* PbCaS2 in No. 141: r2SCAN meta-GGA mean mass of the heavier carrier 0.29 mₑ